With PET-OMAD-S (machine-learned potential), we obtain for Hf1 Re2 Si2 Zr1 (space group Amm2) a ΔE$_f$ of -0.8 eV/atom.

With PBEsol+D3(BJ), we obtain for Cs1 Na3 S2 (space group C2/m) a ΔE$_f$ of -1.2 eV/atom.

Calculations on BaCaNb2O6 (space group Amm2) with SevenNet-0 (machine-learned potential) yield a ΔE$_f$ of -2.7 eV/atom.

With PBEsol, we obtain for Al2 Ga1 N4 Y1 (space group P3m1) a ΔE$_f$ of -1.2 eV/atom.

With MS2, we obtain for Ba1 H1 Si1 Y1 (space group P-6m2) (remark: doubtful: it includes the strain energy of another functional's geometry) a ΔE$_f$ of -0.5 eV/atom.

Calculations on Al16 Co2 Ni1 Y4 (space group P4/mmm) with PBE yield a ΔE$_f$ of -0.5 eV/atom.

Calculations on Br6 Ge2 Hg1 (space group P-3m1) with vdW-DF yield a ΔE$_f$ of -1.0 eV/atom.

Calculations on Cd1 Ge1 O4 Zn1 (space group Imma) with LDA yield a ΔE$_f$ of -1.7 eV/atom.